CaNi2Ga (space group C2/m), Na substituting for Ca (20-fold site), 1 in 9 by DFT (PBEsol) -> energy of substitution 1.15 eV
As₃GaIn₃P (space group #156), (11-20)-oriented surface, 10.5-Å-thick slab by hybrid DFT (HSE06) -> conduction band minimum below the vacuum level 3.84 eV
PSiTa (space group #129), (100)-oriented surface, 5.1-Å-thick slab by r2SCAN+SOC -> density of states within about 0.2 eV of the Fermi energy 0.738 states/eV per atom
Al₁₃Ga₉Sr₆Zn₂ (space group #1), close dopant pair by PET-OMAD-S (machine-learned potential) -> pair association energy (negative favors association) -0.110 eV
CoIr₄Si₃Y₂ (space group #115), nickel substitutional on iridium (site 1 of 3), site fraction 1/16 by DFT (r2SCAN) -> density of states within about 0.4 eV of the Fermi energy 0.484 states/eV per atom, electron spin polarization in an energy window around EF -2.30 %, total spin moment ms of the cell 7.705 μ_B, largest atomic spin magnetic moment 2.014 μ_B
CrF₆La (space group #225), (001)-oriented surface, 12.6-Å-thick slab by HSE12s -> largest atomic spin magnetic moment 2.601 μ_B
IrO₄Y (space group #14), phosphorus substitutional on oxygen (site 1 of 4), site fraction 1/32 by DFT (r2SCAN) -> energy of substitution 2.63 eV
Ga4SiO8 (space group C2/m), (110) surface, 8.5 Å film by TM -> valence band maximum below the vacuum level 7.33 eV
Cl₂HgSb₂Se₂ (space group #12) by DFT (PBEsol) -> length of lattice vector a 14.09 angstrom, unit-cell parameter b 3.923 angstrom, c-axis length 7.273 angstrom, theoretical density 5.851 g/cc, average nearest-neighbour interatomic distance 2.793 angstrom, cell angle beta (conventional cell) 108.2 °
Ag₂AlBa (space group #194), palladium substitutional on silver, site fraction 1/16 by DFT (PBEsol) -> density of states within about 0.4 eV of the Fermi energy 0.555 states/eV per atom
Ag₂Au₅ (space group #15) by EAM (force field) -> mean atomic volume 16.9 Å^3/atom
AsO₅Ta, (100) film, ≈10-Å-thick layer with the outermost O substituted by S, indices in the ordered crystal's lattice basis by DFT (r2SCAN) -> valence band maximum below the vacuum level 6.47 eV
InGa2AlSb4 (space group P-42m), Hg substituting for Ga, 1 in 8 by MACE-MPA-0 (machine-learned potential) -> energy of substitution 0.57 eV
AlNaSi (space group #129), neutral sodium vacancy, vs. pure elements, 24 atoms/cell by DFT (r2SCAN) (remark: doubtful) -> E_f 1.16 eV
CuSc₂Y (space group #63), neutral copper antisite on the scandium site, supercell size: 32 atoms by DFT (r2SCAN) (remark: doubtful: the result may have an error that comes from the set-up or the analysis) -> average outward displacement of the defect's nearest neighbors -0.076 angstrom
Hf3Ru3Ge2Si (space group P-62m) by DFT (r2SCAN) -> density of states within about 0.4 eV of the Fermi energy 0.400 states/eV per atom